First-principles data

[ωB97X-D3(BJ)] the gas-phase protolysis SiH(N(CH3)2)3 + HBr → SiBr(N(CH3)2)3 + H2: entropy of activation at 298 K with respect to the free reactants (singlet channel, 1 bar standard state) = -147.9 J/(mol K), ΔZPVE from the separated reactants to the singlet TS = 7.5 kJ/mol
[ωB97X-D3(BJ)] gas-phase ligand exchange between BH(CH₃)₂ and SiH₄ to form BH₂CH₃ and SiH₃CH₃: entropy of activation at 298 K with respect to the free reactants (singlet channel, 1 bar standard state) = -164.0 J/(mol K), ΔZPVE from the separated reactants to the singlet TS = 19.8 kJ/mol